Computed values

Ba₄CaAl₅Sn in P6̄m2, neutral vacancy on the barium sublattice (14-fold site), 33-atom cell, from the pure elements by BEEF-vdW (remark: doubtful: it includes the strain energy of another functional's geometry) -> defect formation energy 1.65 eV